Computed values

formula; case; functional; remark; result
clean β-Ga2O3 (010) surface; ordered monolayer of the alcohol C8H18O (R-OH → RO* + H*, R = octyl, H* on a surface anion), molecules packed at 2.91 per nm², 2 to a cell; r²SCAN+rVV10 on rev-vdW-DF2 geometries; "not checked against measurements; the uncoated surface has a lower, rebuilt form; includes a rearrangement of the surface"; ΔE_rxn per molecule (vs uncoated surface + gas, negative if favourable) -2.68 eV
clean nickel (111) surface; ordered monolayer of the phosphonic acid C7H9O3P (R-PO(OH)2 → RPO3H* + ½ H2, R = benzyl), molecules packed at 3.85 per nm², 2 to a cell; rev-vdW-DF2; not checked against measurements; "ΔE_rxn per molecule (vs uncoated surface + gas, negative if favourable) -1.83 eV; energy change per unit area on reaction of the gas with the uncoated surface (negative if energy is released) -7.1 eV/nm²; bare-surface work function Φ0 5.37 eV"
unmodified GaN (10-10) surface; ordered monolayer of C6H6O (R-OH → RO* + H*, R = phenyl, H* on a surface anion), molecules packed at 4.06 per nm², 2 to a cell; r²SCAN+rVV10 on rev-vdW-DF2 geometries; not checked against measurements; ΔE_rxn per molecule (vs uncoated surface + gas, negative if favourable) -3.14 eV
clean tantalum (110) surface; ordered monolayer of the amine C4H11N (R-NH2 → RNH2*, R = butyl), molecules packed at 3.72 per nm², 2 to a cell; rev-vdW-DF2; not checked against measurements; "ΔE_rxn per molecule (vs uncoated surface + gas, negative if favourable) -1.27 eV; energy change per unit area on reaction of the gas with the uncoated surface (negative if energy is released) -4.7 eV/nm²; bare-surface work function Φ0 4.99 eV"
bare α-Al2O3(0001); ordered monolayer of the carboxylic acid C7H5F9O2 (R-COOH → RCOO* + H*, R = 1H,1H,2H,2H-perfluorohexyl, H* on a surface anion), 3.41 molecules per nm², 2 per cell; optB88-vdW on rev-vdW-DF2 geometries; not checked against measurements; ΔE_rxn per molecule (vs uncoated surface + gas, negative if favourable) -3.16 eV
bare rutile SnO2(110); ordered monolayer of the carboxylic acid C7HF5O2 (R-COOH → RCOO* + H*, R = pentafluorophenyl, H* on a surface anion), molecules packed at 2.33 per nm², 1 to a cell; r²SCAN+rVV10 on rev-vdW-DF2 geometries; "not checked against measurements; sensitive to the slab's thickness"; ΔE_rxn per molecule (vs uncoated surface + gas, negative if favourable) -3.23 eV
bare rutile TiO2(110); ordered monolayer of the carboxylic acid C13H10O2 (R-COOH → RCOO* + H*, R = biphenyl-4-yl, H* on a surface anion), molecules packed at 2.61 per nm², 1 to a cell; r²SCAN+rVV10 on rev-vdW-DF2 geometries; "not checked against measurements; sensitive to the slab's thickness"; ΔE_rxn per molecule (vs uncoated surface + gas, negative if favourable) -2.47 eV
unmodified MgO (100) surface; ordered monolayer of the carboxylic acid C11H5F17O2 (R-COOH → RCOO* + H*, R = 1H,1H,2H,2H-perfluorodecyl, H* on a surface anion), molecules packed at 3.25 per nm², 2 to a cell; rev-vdW-DF2; not checked against measurements; "ΔE_rxn per molecule (vs uncoated surface + gas, negative if favourable) -2.05 eV; energy change per unit area on reaction of the gas with the uncoated surface (negative if energy is released) -6.6 eV/nm²"